Computed values

Q: What does transition-state theory on HSE06-D3(BJ)//r²SCAN+rVV10 give for the reaction O-H* + Mo(PhEt)2 → O-Mo(PhEt)(PhEt·H)* (Mo(PhEt)2 = bis(ethylbenzene)molybdenum) on amorphous HfO2 with 6.7 OH per nm² (1.19 nm² cell, gas at 10 Pa) (remark: r2SCAN+rVV10 missed its lab check on sticking probabilities; a lower path may exist; crowded by its periodic images; one patch of a glass that a learned potential made; the product can fall back, so it assumes a further step that takes 1 s)?
A: The log10 of the net rate per site in s⁻¹, ignoring competing reactions (150 °C) is -10.1, the log10 of the net rate per site in s⁻¹, ignoring competing reactions (250 °C) is -8.5, the log10 of the net rate per site in s⁻¹, ignoring competing reactions (350 °C) is -8.8 and the log10 of the net rate per site in s⁻¹, ignoring competing reactions (450 °C) is -9.7.

Q: What does transition-state theory on optB88-vdW//r²SCAN+rVV10 give for the reaction [C4H12NSi]* + RuCpEt(CO)2 → [C4H12NSi]Ru(C5H5)Et(CO)* + CO (RuCpEt(CO)2 = dicarbonyl(cyclopentadienyl)(ethyl)ruthenium) at a full inhibitor layer of bis(dimethylamino)dimethylsilane (bound by SiMe2(NMe2)2 + H* → SiC4H12N* + C2H7N; 2.1 per nm²), less one molecule per cell, on a-SiO<sub>2</sub> (4.1 OH/nm²) (lateral cell area 1.45 nm², under 10 Pa of gas) (remark: not checked against measurements; an unconfirmed saddle; one patch of a glass that a learned potential made; the reference layer relaxed to a lower form; the slab has a lower form; with estimated vibrations)?
A: The log10 of the rate constant of the reaction from the adsorbed state in s⁻¹ (250 °C) is -11.6.

Q: What does r²SCAN+rVV10 give for the reaction Hf(NMe2)4 → Hf(NMe2)3* + NMe2* (Hf(NMe2)4 = tetrakis(dimethylamido)hafnium) on Ru(10-10) (clean surface) (surface cell area 0.92 nm²) (remark: not checked against measurements; its electronic state is in doubt; r2SCAN+rVV10's magnetism here may be an artefact)?
A: The reaction energy (from the separated reactants to the adsorbed products, with the surface annealed) is -4.58 eV.

Task: estimate the transition-state theory on rev-vdW-DF2//r²SCAN+rVV10 result for H2O adsorbed on a full inhibitor layer of aniline (bound by aniline → C6H6N* + ½ H2; 2.7 per nm²) on bare W(110) (1.48 nm² cell, gas at 10 Pa) (remark: r2SCAN+rVV10 missed its lab check on layers' densities and losses).
Answer: log10 of the equilibrium fractional coverage by the intact molecule, ignoring reactions (250 °C) -8.1

Q: What does r²SCAN+rVV10 give for the reaction O-H* + Ru(acac)2(CO)2 → O-Ru(acac)(CO)2* + Hacac (Ru(acac)2(CO)2 = bis(acetylacetonato)dicarbonylruthenium) on TiN(111), with a full layer of O in the places of the next N, and H on one O in three (1.62 nm² cell) (remark: not checked against measurements)?
A: The reaction energy (from the separated reactants to the separated products) is -0.44 eV and the reaction energy (from the separated reactants to the separated products, with the surface annealed) is -0.66 eV.

Task: estimate the transition-state theory on rev-vdW-DF2//r²SCAN+rVV10 result for the reaction MoCl5 → MoCl5* (between the inhibitors) at a full inhibitor layer of aniline (bound by aniline → C6H6N* + ½ H2; 3.7 per nm²) on Cu(110) (clean surface) (lateral cell area 1.08 nm², under 10 Pa of gas) (remark: not checked against measurements; each molecule is taken to wait as the bound ion; from a constrained structure, not a true saddle; the adsorbed precursor is ionized, so this holds only at about one per cell; the product can fall back, so it assumes a further step that takes 1 s; the top may be a constrained point on the way into the layer; with estimated vibrations).
Answer: log10 of the net rate per site in s⁻¹, ignoring competing reactions (250 °C) -5.6, log10 of the net rate per site in s⁻¹, ignoring competing reactions (400 °C) -7.6 and log10 of the net rate per site in s⁻¹, ignoring competing reactions (550 °C) -8.8